Calculated properties

3C-CSi, rhodium at the silicon position (RhSi), q = +1, no scattering by free electrons or holes; r2SCAN + T-matrix and Boltzmann transport (remark: this method missed its lab check on dopants that give free carriers; the defect's scattering is probably a little low; may not be converged in the phonon mesh); lattice heat conductivity for 1 × 10¹⁷ defects per cubic centimetre at 300 K 501 W m-1 K-1; κ_lat(300 K) at a defect concentration of 1×10¹⁸ cm⁻³ 475 W m-1 K-1; lattice thermal conductivity at 300 K for a defect concentration of 1 × 10¹⁹ cm⁻³ 386 W m-1 K-1; lattice thermal conductivity (LTC) with 1 × 10^20 defects/cm^3 at T = 300 K 217 W m-1 K-1